First-principles data

We ran hybrid DFT (HSE06) on an In interstitial (In_i) in In2O3 [Pbcn, No. 60] (remark: further charges may be stable) and found that its (3+/2+) CTL above the VBM is 2.35 eV, its (3+/2+) CTL below the CBM is 0.12 eV, its (2+/+) CTL above the VBM is 2.42 eV, its (2+/+) CTL below the CBM is 0.06 eV, its (+/0) CTL above the VBM is 2.46 eV and its (+/0) CTL below the CBM is 0.01 eV.
When a random solid solution of SrSi0.75Ge0.25O3 [C2/c, No. 15] is calculated with DFT (r2SCAN), the E_mix is 2.5 meV/atom, the regular solution parameter Ω is 0.066 eV per shared site, the ρ is 3.83 g cm⁻³ and the relative excess volume V^E/V_Vegard is 0.0 %.
We ran DD-RSH-CAM on a F-on-Se substitution (FSe) in 2H-MoSe2 [P63/mmc, No. 194] (remark: The perfect crystal gains by a distortion that a defect or a carrier set off in another calculation, so it is probably unstable at 0 K, and these numbers are for the undistorted form) and found that its (+/0) CTL above the VBM is 0.46 eV and its (+/0) CTL below the CBM is 0.99 eV.
When Sc vacancy in Sc2CF2 [P-3m1] is calculated with r²SCAN+rVV10 with HSE06 band edges, the number of unpaired electrons in the -2 charge state is 1 and the number of unpaired electrons in the -3 charge state is 0.00.
When LaRuSi3 (100) [I4mm, No. 107] (LaRuSi3 termination above LaRuSi3) is calculated with DFT (r2SCAN), the average surface stress (fxx + fyy)/2 (positive in tension) is 2.3 N/m.
We ran r²SCAN+rVV10 with HSE06 band edges on interstitial Te in Mg3CdTe4 [P-4m2] and found that its (2+/+) CTL above the VBM is 0.21 eV, its (2+/+) CTL below the CBM is 2.56 eV, its (+/0) CTL above the VBM is 0.36 eV and its (+/0) CTL below the CBM is 2.41 eV.
When a La-on-Ba substitution (LaBa) in Ba2CaPd3O6 [Fmmm, No. 69] (8f site at (0.25, 0.25, 0.25)) is calculated with r²SCAN with HSE06 band edges (remark: further charges may be stable), the number of unpaired electrons in the +1 charge state is 0.00 and the number of unpaired electrons in the 0 charge state is 1.
When Mg on Si's site in α-quartz SiO2 [P3221] is calculated with DFT (r2SCAN) (remark: the host may rearrange around Mg_Si(0)), the (0/−) CTL above the VBM is 1.19 eV.
We ran r²SCAN with HSE06 band edges on a Dy-on-Mg substitution (DyMg) in majindeite (Mg2Mo3O8) (2b site (1/3, 2/3, 0.44), under the growth conditions most favorable for the defect) (remark: further charges may be stable) and found that its defect formation energy of the +1 charge state for EF at the valence band edge is -0.74 eV.
We ran DFT (r2SCAN) on CsNi2F6 (100) [Fd-3m, No. 227] (CsF4 termination above F) and found that its vacuum work function is 6.78 eV.
When the (10-12) surface of Ti5Sn3 [P63/mcm] (ending in Sn over Ti) is calculated with DFT (r2SCAN), the outward displacement of the outermost Sn atoms relative to the slab centre is 0.11 Å.
We ran r²SCAN with HSE06 band edges on a Fe-on-Mg substitution (FeMg) in MgS [R3m, No. 160] (3a (0, 0, 0)) and found that its E_ZPL (electron capture, initial charge +1) is 2.73 eV, its lattice reorganization energy λ (e⁻ capture, initial q = +1) is 0.48 eV, its mean phonon energy ħω for electron capture at q = +1 is 41 meV, its lower limit on the Huang–Rhys factor for electron capture by a center of charge +1 is 11.8, its classical barrier for nonradiative electron capture in the +1 charge state is 2.63 eV and its vertical emission energy for radiative electron capture by the +1 state is 2.25 eV.
We ran DFT (r2SCAN) on Ti3SiN (010) [Cmcm, No. 63] (half a layer of Si termination above half a layer of Si and 2 Ti) and found that its surface formation energy is 2.48 J m-2.
We ran DFT (r2SCAN) on LiPd2Tl (112) [I4/mmm, No. 139] (LiPd2Tl termination above LiPd2Tl) and found that its average surface stress (fxx + fyy)/2 (positive in tension) is 0.9 N/m.
We ran r²SCAN+rVV10 with HSE06 band edges on interstitial H in Ba2OSe [Pmn21] (in the growth that favours it most) and found that its defect formation energy of the +1 charge state for EF at the valence band edge is -0.99 eV and its defect formation energy of the -1 charge state for EF at the valence band edge is 3.17 eV.
We ran hybrid DFT (HSE06) on a Li–Zn defect pair (LiGa–ZnGa) in wurtzite GaN [P63mc, No. 186] and found that its binding energy Eb (Li_Ga⁰ + Zn_Ga⁻ → (Li_Ga-Zn_Ga)⁻, energy cost of separating the pair) is 0.29 eV, its binding energy Eb (Li_Ga⁻ + Zn_Ga⁻ → (Li_Ga-Zn_Ga)²⁻, energy cost of separating the pair) is -0.15 eV and its binding energy Eb (Li_Ga²⁻ + Zn_Ga⁻ → (Li_Ga-Zn_Ga)³⁻, energy cost of separating the pair) is -0.98 eV.
When YRh3Si2 (010) [Imma, No. 74] (Si termination above 2 Rh and, on the other side, YRh termination above Si) is calculated with DFT (r2SCAN), the mean surface energy γ is 2.08 J m-2 and the isotropic part of the mean tensile surface stress is 0.9 N/m.
When Sr2GeF8 (010) [C2/m, No. 12] (2 F termination above Sr2GeF4) is calculated with DFT (r2SCAN), the outward displacement of the outermost F atoms relative to the slab centre is -0.10 Å.
When ZnHfN2 (11-20) [P3m1, No. 156] (ZnHfN2 termination above ZnHfN2) is calculated with DFT (r2SCAN), the surface formation energy is 1.71 J m-2.
When the (11-1) surface of NiIr3O6 [P2/m] (ending in O over 2 O) is calculated with DFT (r2SCAN), the on-site magnetic moment μ of the outermost Ni atoms is 1.53 μ_B.
When Mg on C's site next to O on C's site in C [Fd-3m] is calculated with hybrid DFT (HSE06), the (2+/+) CTL above the VBM is 0.41 eV, the (2+/+) CTL below the CBM is 4.90 eV, the (+/0) CTL above the VBM is 1.39 eV, the (+/0) CTL below the CBM is 3.92 eV, the (0/−) CTL above the VBM is 2.16 eV and the (0/−) CTL below the CBM is 3.15 eV.
We ran DFT (r2SCAN) on ZnPt3O6 [Cmmm, No. 65] and found that its mean atomic volume is 11.2 Å3/atom.
We ran r²SCAN+rVV10 on Tl5Te2Cl (001) [I4/mcm, No. 140] (half a layer of Cl termination above 2 Tl) and found that its computed Eg,surf is 0.12 eV.
When a N-on-Se substitution (NSe) in gamma-InSe (3a site at x = 0, y = 0, z = 0.28, growth conditions giving the lowest defect formation energy) is calculated with r²SCAN+rVV10 with HSE06 band edges, the defect formation energy of the 0 charge state for EF at the valence band edge is 2.71 eV and the defect formation energy of the -1 charge state for EF at the valence band edge is 2.88 eV.